First-principles data

| formula | system | method | remark | result |
|---|---|---|---|---|
| amorphous Si68B32 oxynitride with 50% N | - | r2SCAN+rVV10 | a learned potential made the glass | mean Born charge (B) 2.06 e; mean Born charge (N) -2.09 e; mean Born charge (O) -1.78 e; mean Born charge (Si) 3.25 e |
| a-Zr₀.₆₅Au₀.₁₃Ni₀.₁₂Si₀.₁ | - | DFT-r2SCAN | a learned potential made the glass | Kubo-Greenwood resistivity at 300 K 182 μΩ cm |
| melt-quenched amorphous Zr₀.₄₂Hf₀.₂₆Si₀.₁₉La₀.₁₃Ox | - | r2SCAN with HSE06's shift | a learned potential made the glass | computed Tauc gap 5.464 eV; refractive index at 633 nm 2.008 |
| melt-quenched amorphous Te₀.₆₂Ge₀.₂₉Si₀.₀₉ | - | DFT-HSE06 | a learned potential made the glass | computed gap without tail states 1.295 eV |
| melt-quenched amorphous Al₀.₃₃Si₀.₃₁Hf₀.₂₄Mg₀.₁₂Ox | - | r2SCAN+rVV10 | a learned potential made the glass; this method failed its lab check; its conductivities tend to be low | Allen-Feldman thermal conductivity (100 K) 0.381 W/(m K); Allen-Feldman thermal conductivity (150 K) 0.556 W/(m K); Allen-Feldman thermal conductivity (200 K) 0.687 W/(m K); Allen-Feldman thermal conductivity (250 K) 0.782 W/(m K); Allen-Feldman thermal conductivity (400 K) 0.945 W/(m K); Allen-Feldman thermal conductivity (500 K) 1.00 W/(m K) |
| amorphous Sn56In44 oxide | - | r2SCAN+rVV10 | a learned potential made the glass; this method failed its lab check; its conductivities tend to be low | Allen-Feldman thermal conductivity (100 K) 0.432 W/(m K); Allen-Feldman thermal conductivity (150 K) 0.575 W/(m K); Allen-Feldman thermal conductivity (200 K) 0.676 W/(m K); Allen-Feldman thermal conductivity (250 K) 0.746 W/(m K); Allen-Feldman thermal conductivity (400 K) 0.856 W/(m K); Allen-Feldman thermal conductivity (500 K) 0.888 W/(m K) |
| melt-quenched amorphous lanthanum-oxygen (40 at.% La and 60 at.% O) | Pt in an interstitial position, mean over sites | DFT-r2SCAN | the same calculation in HSE06 failed its lab check; a learned potential made the glass | transition level above valence band (+2/0) 1.41 eV |
| melt-quenched amorphous Si₀.₇₃Ca₀.₁₉Y₀.₀₈Ox | - | DFT-r2SCAN | a learned potential made the glass | static dielectric constant 6.499 |